- NbPd2Ag (P4/mmm): r²SCAN mean atoms-in-molecules (AIM) charge on Nb 1.08 e, mean atoms-in-molecules (AIM) charge on Pd -0.56 e, mean atoms-in-molecules (AIM) charge on Ag 0.05 e